DFT results

According to PET-MAD-S 1.6 (machine-learned potential), ordered Cs0.5K0.5MgAs (space group P4mm) has a polycrystalline shear modulus in the Voigt-Reuss-Hill approximation of 15.76 GPa, a Hill-averaged Young's modulus of 37.49 GPa, an elastic tensor component C11 of 62.25 GPa, an elastic tensor component C12 of 3.97 GPa, an elastic tensor component C13 of 11.46 GPa and an elastic tensor component C33 of 20.97 GPa. According to HSE06 hybrid DFT, neutral copper at an interstitial site (Cu_i) in ordered Cd0.75Zn0.25S (space group Pm) (32-atom supercell) has a computed widest DOS gap near the Fermi level EF of 1.900 eV and a computed ε(lowest unoccupied) − ε(highest occupied) of 0.000 eV.